Computed values

Within r2SCAN+rVV10, the etch step (*O)3Sn(OH) + HF(g) → (*O)3SnF + H2O(g) (HF replacing OH; Sn in place of the reacting Si atom) on α-cristobalite SiO2(101) with 4.9 single silanols per nm² (1.63 nm² cell) (remark: a lower adsorbed state, with the proton already passed, may exist) is found to have a zero-point correction to the adsorption energy before reaction of 0.09 eV.

Within rev-vdW-DF2, the elementary step Si2H6* → SiH3SiH2* + H* on F-covered Mo(110) with 7.1 preadsorbed F atoms per nm² (1.12 nm² cell) (remark: this method missed its lab check on clean surfaces' barriers; the layer rearranges into a higher form than its reference, and a lower one may exist; an adsorbate has partly split; the barrier may be far too high, as the path may not begin at the reactant's lowest pose) is found to have a reverse activation barrier from the separately adsorbed products of 1.56 eV.

An interstitial Cu atom (Cu(i)) in boron nitride (BN) [F-43m] (in the lowest form on its migration path) was studied in r2SCAN (remark: not checked against measurements), where its lowest principal value of the elastic dipole (positive if it expands the crystal) (charge +1, Fermi level at the valence band top) equals 21.3 eV, its middle principal value of the elastic dipole (positive if it expands the crystal) (charge +1, Fermi level at the valence band top) equals 50.4 eV and its highest principal value of the elastic dipole (positive if it expands the crystal) (charge +1, Fermi level at the valence band top) equals 50.4 eV.

C_i near the SiO2/4H-SiC interface, polar (0001) and (000-1) faces (0.7 Å into the 4H-SiC from interface 2, the C face, (000-1), of 4H-SiC against SiO2, bonded to 1 C + 3 Si at charge +2, bonded to 1 C + 1 H + 2 Si at charge -2) was studied in TASK (remark: one site in one model; the defect moves or rebonds away from this site; its depth differs with its charge; the same calculation in HSE06 missed its lab check), where its transition level above valence band of 4H-SiC (0/-1) equals 2.18 eV.

A surface Ti atom (bonded to 8 Si, and to F of the adsorbate; 0.1 Å above the adsorbate-free surface's top heavy atom; one of 4 alike) beside reacted MoF6 (split into F4Mo (on Si and Ti) and 2 × F (on Ti)) on bare TiSi2 (001) substrate (C54 phase) (coverage 0.64 per nm²) was studied in r2SCAN ΔSCF on r2SCAN+rVV10 geometries (remark: its lab check passed, but had no case like this; the thin slab distorts; the surface is metastable, as it has a lower form; its calibration, in a metal, may not carry over; other products may be lower), where its core-level Ti 2p3/2 binding energy (from the Fermi level, calibrated to one measured line) equals 454.29 eV.

the transition state of the gas-phase abstraction Ta((CH3)3CN)(N(CH3)2)3 + H → Ta((CH3)3CN)(CH3NCH2)(N(CH3)2)2 + H2 (doublet path) was studied in ωB97X-D3(BJ), where its magnitude of the imaginary frequency equals 1140 cm-1, its total Hirshfeld charge on the first reactant's atoms equals 0.07 e and its net spin population on the first reactant's atoms equals 0.49.

S_Si at the (211) twin boundary in C11b MoSi2 (one solute atom per 0.85 nm²) was studied in RPBE (remark: not checked against measurements), where its Rice-Wang change in the work of separation per solute atom (negative if embrittling) (solute at its most stable site on either fracture surface) equals -1.64 eV.

Within HSE06 on r2SCAN geometries, an O atom (bonded to 3 In and 1 Zn; 2.53 Å from the defect) at interstitial H (charge +1; as a hydroxyl; nearest metals Zn at 2.2 Å, Ga at 2.4 Å, In at 2.5 Å, In at 2.8 Å and In at 2.9 Å) in amorphous In-Ga-Zn oxide (In:Ga:Zn = 5:1:3) (remark: such values missed their lab check; a learned potential made the glass) is found to have a quadrupole coupling C_Q of ¹⁷O of 2.44 MHz.

Within r2SCAN with HSE06 band edges, In-site Fe (Fe(In)) in w-indium nitride (with chemical potentials relative to the elements of -0.05 eV for Fe and 0 eV for In) (remark: an unsure finite-size correction; not checked against measurements) is found to have a formation energy with Fermi level at valence band top (charge +3) of -0.12 eV, a formation energy with Fermi level at valence band top (charge +2) of -0.03 eV, a formation energy with Fermi level at valence band top (charge +1) of 0.16 eV, a formation energy with Fermi level at valence band top (charge 0) of 0.59 eV and a formation energy with Fermi level in mid gap of 0.50 eV.

Within optB88-vdW//rev-vdW-DF2, CCHCHCHCCHCHC* dissociation into CHCHCHC* and CCHCHC* on Rh(111) (remark: not checked against measurements) is found to have a reaction energy (each species adsorbed separately) of 0.35 eV.

A C atom (in C4H10Al; bonded to 3 H and C; one of 2 alike) of reacted AlEt3 (split into C4H10AlCl (with Cl from the slab, with no bond to the surface) and C2H5 (on Si)) on Si(100)-(2×1), with one Cl on each dimer atom (coverage 0.85 per nm²) was studied in HSE06 ΔSCF on r2SCAN+rVV10 geometries (remark: its lab check passed, but had no case like this; other products may be lower), where its core-level C 1s binding energy (from the vacuum level of the adsorbate-free surface, calibrated to one measured line) equals 289.45 eV.

the gas-phase reaction GeH3(OMe) → GeH2(OMe) + H was studied in PBE0-D3(BJ), where its Ge-H distance to the leaving ligand in the reactant equals 1.533 Å, its total Wiberg-Mayer bond order to the leaving ligand equals 0.93, its relaxed force constant of the bond that breaks equals 264 N/m, its Bader charge on the leaving ligand in the reactant equals -0.35 e and its electronic dissociation energy to unrelaxed fragments equals 353 kJ/mol.